[r2SCAN] BiC36Ga11N12Si36 (No. 8): calculated bandgap energy = 1.38 eV
[HSE06 with spin-orbit coupling] orthorhombic Cu2S4SiZn: calculated bandgap energy = 2.67 eV [experimental value: band gap 3.04 eV (orthorhombic, wurtzite-derived)]